| compound | space group | method | result |
|---|---|---|---|
| C13H12N2O3 | No. 2 | r2SCAN+rVV10 | elastic tensor component C24 -1.1 GPa; elastic tensor component C25 -1.8 GPa; elastic tensor component C26 -3.3 GPa; elastic tensor component C34 -5.3 GPa; elastic tensor component C35 8.8 GPa; elastic tensor component C36 -1.0 GPa |
| CaZnSn | P63mc | r2SCAN meta-GGA | K_0 52 GPa |
| Mg2SnBr6 | No. 162 | r2SCAN+rVV10 shifted to the HSE06 gap | refractive index at 589 nm (E ⊥ c) 2.13; refractive index along the c axis at 589 nm 2.05 |
| jamesonite (Pb4FeSb6S14) | - | r2SCAN meta-GGA | m_e* (DOS) 1.2 m₀; effective density of states for electrons at room temperature 3.2e+19 per cm³; energy of the next same-spin conduction band above the lowest conduction band 0.00 eV; effective mass of holes 11 m₀; hole density-of-states effective mass 7.8 m₀; hole effective density of states (Nv) at room temperature 5.5e+20 per cm³ |
| K2Li2ThO4 | C2/m | r2SCAN meta-GGA | electron band mass 0.56 m₀ |
| Li4Tb3BiS8 | No. 166 | r2SCAN meta-GGA | Li–S nearest-neighbor distance 2.71 Å; Tb–S nearest-neighbor distance 2.75 Å; Bi–S nearest-neighbor distance 2.80 Å |
| La2RhSn2 | No. 12 | r2SCAN meta-GGA | bare plasma frequency ω_pl 2.32 eV; √⟨v_F²⟩ 3.65 ×10⁵ m/s; λ × ρ_0 35.9 ×10⁻¹⁶ Ω m²; smallest principal plasma frequency 1.46 eV; ω_p,max 3.26 eV; product of resistivity and electron mean free path along the most favourable axis 19.6 ×10⁻¹⁶ Ω m² |
| La2PtSn4 | No. 38 | r2SCAN meta-GGA | elastic tensor component C11 124 GPa; elastic tensor component C12 36.2 GPa; elastic tensor component C13 53.5 GPa; elastic tensor component C22 110 GPa; elastic tensor component C23 53.3 GPa; elastic tensor component C33 88.7 GPa |
| Sr3Ga2Sn2 | Immm | r2SCAN meta-GGA | average atomic basin volume of strontium from Bader analysis 22.3 Å³; average atomic basin volume of gallium from Bader analysis 28.5 Å³; average atomic basin volume of tin from Bader analysis 46.5 Å³ |
| K6Fe2O5 | No. 8 | HSE06 hybrid DFT | theoretical VBM–CBM gap 2.76 eV |
| barium yttrium oxide (BaY2O4) | No. 63 | r2SCAN meta-GGA | B/G 2.09; compressional wave velocity 5.95 km s⁻¹; v_t 3.22 km s⁻¹; Debye-averaged speed of sound 3.59 km s⁻¹; Debye temperature 426 K; lower limit of lattice thermal conductivity 1.1 W/(m·K) |
| TlNpO3(TeO3) | No. 1 | r2SCAN meta-GGA | formation energy from the elements -1.77 eV/atom |